DFT results

DFT (PBE) gives B2 W0.5Mo0.5 a density of 14.59 g/cm³, a mean distance to the nearest neighbour of 2.745 Å, a lattice constant a of 3.169 Å and a shortest distance from W to another atom of 2.745 Å.